Calculated properties

Within r2SCAN+rVV10, the etch step (*O)ZrF3 + HF(g) → *OH + ZrF4(g) (HF breaking the last Zr-O back bond; once the site has reacted with 2 HF; Zr in place of the reacting Si atom; the site also has a dative bond to *OH) on α-cristobalite SiO2(101) with 4.9 single silanols per nm² (1.63 nm² cell) (remark: the saddle may be that of another motion) is found to have a vibrational zero-point correction to ΔE‡ with respect to the pre-reaction adsorption complex of 0.01 eV and a ZPE correction to E_TS (referenced to the separated reactants) of 0.09 eV.
a single interstitial Ti atom in a-LaAlO3 (charge 0 e, most stable site in each amorphous cell, cell-averaged) was studied in PBEsol on r2SCAN geometries (remark: not checked against measurements; a learned potential made the glass; charge or spin leaves the guest in some cells), where its solution energy relative to bulk Ti equals 1.92 eV and its solution energy relative to an isolated Ti atom equals -3.90 eV.
A Zn atom (bonded to 4 O at 1.92 to 2.05 Å) in amorphous In-Zn-O with In:Zn = 5:1 (non-defective cell, melt-quench realization 4) was studied in DFT (r2SCAN) (remark: such values missed their lab check; a learned potential made the glass), where its ⁶⁷Zn NQCC (C_Q) equals 17.3 MHz and its asymmetry parameter η of the electric field gradient tensor equals 0.48.
Within harmonic transition-state theory on rev-vdW-DF2, CH3C* dissociation into CH3* and C* on the Si/Ti-terminated Ti5Si3(0001) surface (remark: this method missed its lab check on barriers; the program warned about an electronic state; the barrier may be far too high, as the top wasn't joined to the reactant; no saddle, as the path falls straight to the products) is found to have a decadic logarithm of the forward rate coefficient in s⁻¹ at 200 °C of 3.3, a decadic logarithm of the forward rate coefficient in s⁻¹ at 300 °C of 4.8 and a decadic logarithm of the forward rate coefficient in s⁻¹ at 400 °C of 5.9.
Within binary-encounter-Bethe (BEB) theory on G0W0 levels//ωB97X-D3(BJ), gaseous Al(allyl)3 (name: tris(allyl)aluminium) (remark: not checked against measurements) is found to have a total electron-impact ionization cross section Q_ion(70 eV) of 28.1 Å², a total electron-impact ionization cross section Q_ion(100 eV) of 26.8 Å², a total electron-impact ionization cross section Q_ion(200 eV) of 20.8 Å², a total electron-impact ionization cross section Q_ion(500 eV) of 11.9 Å² and a total electron-impact ionization cross section Q_ion(1000 eV) of 7.18 Å².
the gas-phase ion-pair formation e⁻ + TeCl(NMe2) → TeCl⁻ + NMe2⁺ (rearranged) + e⁻ was studied in ωB97M-V//ωB97X-D3(BJ) (remark: not checked against measurements), where its reaction threshold energy from thermochemistry at 0 K equals 5.38 eV.
Within rev-vdW-DF2, the band of the antisymmetric deformation of CH3 bonded to Si (2 modes per cell) at the reacting site after the step SiH3CH3(g) → SiH2CH3* + H* (at two bonded surface atoms (bare Ge and bare Ge)) on Si(110) with adsorbed H covering the rest of the surface (supercell cross-section 1.3 nm²) (remark: not checked against measurements; the product may have lower forms) is found to have an IR intensity per cell with the field normal to the surface of 0.9 km/mol.
Within HSE06 on r2SCAN+rVV10 geometries, Si_Hf–V_O pair at the 180° (100) DW in polar o-phase HfO2 (Pca2_1) (opposite tetragonal pattern on the two sides of the wall, polar layers matched, in the 0 charge state, at (0, 0, 0) plus (0.25, -0.25, 0.25) of the non-polar parent cell, 3-fold O position, 51 Å² wall area per defect) (remark: not checked against measurements; the defect partly reverses its neighbours) is found to have a magnitude of ΔE between the domains on either side of the wall of 0.030 eV.
Within DFT (r2SCAN), polar orthorhombic (Pca21) HfO2 with Ti on 6.25% of the cation sites ((001) film at +1% biaxial strain, one quasi-random Hf30Ti2O64 cell, uniform polarization reversal with the polar and spacer layers swapping roles) (remark: not checked against measurements) is found to have an energy barrier for polarization reversal of 12.3 meV per formula unit, a relative energy of the reversed state (initial state = 0, dopants not redistributed) of 0.0 meV per formula unit and a spontaneous polarisation along c, taken as half the switched charge of 45.8 μC/cm².
a single Mo adatom on graphene with its in-plane lattice constant expanded by 3% in both directions was studied in r2SCAN+rVV10 (remark: this method missed its lab check on metal adatoms; functionals disagree on its spin), where its energy change on adsorbing an isolated atom on the surface (negative if bound) equals -0.414 eV.
Within rev-vdW-DF2//r2SCAN+rVV10, NF3 adsorbed on bare GaN(10-10) (coverage 1.01 per nm², reacted: split into N2 (with N from the surface, on Ga) and 3 × F (on Ga), 3 F-N bonds opened) (remark: not checked against measurements; other products may be lower) is found to have a reactive chemisorption energy, gas-phase reference (negative = exothermic) of -9.17 eV.
the transition state of the gas-phase protolysis Pt(MeCp)(CH3)3 + CH3SH → Pt(CH3S)(CH3)3 + MeCpH (singlet path; MeCpH: 1-methylcyclopentadiene) was studied in ωB97X-D3(BJ), where its r_Pt–C (breaking bond) equals 2.45 Å, its order of the breaking platinum-carbon bond from Mayer analysis equals 0.64, its r_H–S (breaking bond) equals 1.67 Å, its order of the breaking hydrogen-sulfur bond from Mayer analysis equals 0.46, its Pt-S distance (forming bond) equals 2.39 Å and its MBO of the forming Pt–S bond equals 0.61.
the gas-phase reaction CH2CNCCH → CH2CN + CHC was studied in a collision-limit estimate on r2SCAN-D4//PBE0-D3(BJ) with Lindemann falloff (remark: not checked against measurements), where its log₁₀ k_ub (s⁻¹), upper bound at T = 300 °C and p(N2) = 100 Pa equals -14.1.
Within LAK on r2SCAN geometries, the metal atom (of those within 4 Å) whose 1s level changes most at interstitial H (charge +1) in amorphous In-Zn-O with In:Zn = 1:3 (remark: such values missed their lab check; a learned potential made the glass; some sites include a lasting rearrangement of the glass) is found to have an average magnitude of C_Q(⁶⁷Zn) over 25 such Zn sites of 27.4 MHz, a lower end of the range of ⁶⁷Zn C_Q magnitudes across 25 sites occupied by zinc of 7.8 MHz, a maximum magnitude of the ⁶⁷Zn quadrupolar coupling constant C_Q over 25 sites where that atom is Zn of 57.5 MHz, a 1σ scatter of absolute ⁶⁷Zn C_Q values over 25 sites occupied by Zn of 14.7 MHz, a ⟨abs(C_Q)⟩ of ⁶⁷Zn over 5 sites bonded to 3 O of 50.7 MHz and a ⟨abs(C_Q)⟩ of ⁶⁷Zn over 20 sites bonded to 4 O of 21.5 MHz.
The band of the antisymmetric C-H stretch of CH3 bonded to N (2 modes per cell) at the reacting site after the step SiMe3(NMe2) → SiMe3* + NMe2* on uncovered (111) face of rhodium (supercell cross-section 1.0 nm²) was studied in rev-vdW-DF2 (remark: not checked against measurements; the product may have lower forms), where its IR intensity per cell with the field normal to the surface equals 1.6 km/mol.
Al(CH3)2Cl on Al/Ni-terminated NiAl(110) + 1.2 iPr-dad/nm² precoverage (1.64 nm² cell, iPr-dad: 1,4-diisopropyl-1,4-diazabutadiene) was studied in optB88-vdW//rev-vdW-DF2 (remark: the same calculation in rev-vdW-DF2 missed its lab check on clean surfaces; the clean surface's cell may differ in width), where its change in adsorption energy relative to the clean surface (positive = weaker binding) equals -0.30 eV.
Within rev-vdW-DF2, the reaction Cu(CF3C(O)CC(CF3)O)(hfac)* → Cu(hfac)* + CF3C(O)CC(CF3)O* on Al/Cu-terminated θ-CuAl2(101) (hfac: hexafluoroacetylacetonate) is found to have a Cu–O distance in the transition state, breaking bond of 2.31 Å, a modulus of the imaginary harmonic frequency of the transition structure on a rigid slab of 15 cm⁻¹, a transition-state net Bader charge of the adsorbate of -3.19 e and a zero-point vibrational energy correction to the forward reaction barrier of -0.02 eV.
Within DFT (LDA), wurtzite AlN co-doped with Mg (8.33% of cation sites) and Ti (8.33% of cation sites) ((0001)-oriented film at +1% biaxial strain, single Al40Mg4Ti4N48 special quasirandom structure, lowest unconstrained polarization-switching path found for 48 formula units) (remark: not checked against measurements) is found to have an energy barrier for polarization reversal of 76.3 meV per formula unit.
a lone Ga ad-atom on Pt(111) was studied in transition-state theory on PBEsol with r2SCAN+rVV10's prefactor (remark: the same calculation in r2SCAN+rVV10 missed its lab check on barriers; only a scale, as the barrier is under 3 kT), where its hopping rate per path in the easiest direction at 400 °C equals 1.4e+11 s⁻¹.
An O vacancy with added 2 H (charge +2; 5.9 Å into the amorphous InGa3Zn2O8 from the interface; nearest its centre are H at 1.0 Å, O at 1.7 Å and H at 1.8 Å) in a stack of amorphous HfO2 on amorphous InGa3Zn2O8 was studied in PBEsol on HSE06 geometries (remark: atoms' shifts narrowly missed their lab check; one small model of the interface; includes a wider rearrangement of the stack; atoms move off their sites; the passivant doesn't stay bonded at the defect), where its defect-induced initial-state Ga 2p core-level shift for one atom 3.8 Å from the defect center equals 0.25 eV, its defect-induced initial-state Zn 2p core-level shift for one atom 3.8 Å from the defect center equals 0.57 eV, its defect-induced initial-state O 1s core-level shift for one atom 3.9 Å from the defect center equals 0.39 eV, its defect-induced initial-state O 1s core-level shift for one atom 4.1 Å from the defect center equals 0.44 eV, its defect-induced initial-state Ga 2p core-level shift for one atom 4.2 Å from the defect center equals 0.61 eV and its defect-induced initial-state O 1s core-level shift for one atom 4.2 Å from the defect center equals 0.31 eV.
The reaction Cu(OiPr)2* → Cu vacancy + Cu(OiPr)2(g) at a top Cu atom (originally bonded to 4 Cl) on CuCl2 (001) (1.67 nm^2 surface supercell) was studied in RPBE//r2SCAN+rVV10 (remark: not checked against measurements; a lower magnetic state may exist; a state may be metastable; its electronic state is in doubt), where its energy change on desorption of the etch product equals 0.04 eV.
the aqueous speciation reaction [Sb(C2H3O2)(OH)2(H2O)] + C2H4O2 = [Sb(C2H3O2)2(OH)(H2O)] + H2O (ligand, in any protonation state: acetate) was studied in PBE0-D3(BJ)/SMD//B3LYP-D4 with no outer waters (remark: not checked against measurements, and ωB97M-V/SMD's mean absolute error on binding constants is 9.3 log units), where its common logarithm of the reaction equilibrium constant at 25 °C equals -1.5.
gaseous Pt(OH)(hfac) (name: (hexafluoroacetylacetonato)(hydroxo)platinum) was studied in G0W0@ωB97X-D3(BJ)//ωB97X-D3(BJ) (remark: not checked against measurements), where its negative of the energy of occupied level 25 relative to vacuum, counted from the highest, degenerate levels grouped equals 24.3 eV, its negative of the energy of occupied level 26 relative to vacuum, counted from the highest, degenerate levels grouped equals 25.2 eV, its negative of the energy of occupied level 27 relative to vacuum, counted from the highest, degenerate levels grouped equals 26.2 eV, its negative of the energy of occupied level 28 relative to vacuum, counted from the highest, degenerate levels grouped equals 30.0 eV, its negative of the energy of occupied level 29 relative to vacuum, counted from the highest, degenerate levels grouped equals 33.6 eV and its negative of the energy of occupied level 30 relative to vacuum, counted from the highest, degenerate levels grouped equals 38.7 eV.
Within r2SCAN molecular dynamics, the recoil ejection of NH4 from the surface of aminated monoclinic HfO2(001), with 3.8 bridging NH2 and 3.8 bridging OH per nm², then modified (added HCl: 5.7 per nm²) (kick along the outward normal to the group NH4 as a whole, which has no covalent bonds to the surface and whose N lies 0.54 Å below the highest atom, 1.06 nm² cell at 0 K, one trajectory after a recoil of 1.122 eV, the departing fragment being the kicked atoms with any ligands that hung on them, less any that have broken away) (remark: may be off, as the trajectory didn't conserve energy well) is found to have a greatest force pulling the departing fragment back of 0.79 eV/Å and a height gained by the departing fragment at the maximum pull-back force of 3.76 Å.